Computed values

Task: estimate the r2SCAN+rVV10 result for FeC2N2S2 [No. 12] (+1.5% uniaxial deformation along [100]) (remark: not the ground state; without LO-TO splitting).
Answer: highest-frequency Γ mode without LO–TO splitting 2150 cm^-1